Cr3TeI3Br4 (P3m1) by r2SCAN+rVV10 (remark: the magnetic order is undecided) => highest magnetic moment on any atom 3.02 Bohr magnetons, magnetization 0.00 T, min(E_non-FM) − E_FM 0.0 meV per magnetic atom
CuScTi₂S₆ (P3̄1m, no. 162) by r2SCAN+rVV10 => magnetization M 0.00 μB per atom
CsMgBi (P6₃/mmc, no. 194) by PBE => density 4.55 g cm⁻³, E_hull (compound itself excluded from the hull) 111 meV atom⁻¹, cohesive energy (E_coh) 1.96 eV per atom
RbFeSn₂O₆ (R3m, no. 160) by a learned potential, which relaxed it where DFT didn't => relaxed volume (MLIP only) 15.67 Å³/atom, MLIP formation energy of the MLIP-relaxed structure -1.837 eV per atom, energy relative to competing phases after MLIP-only relaxation 81 meV atom⁻¹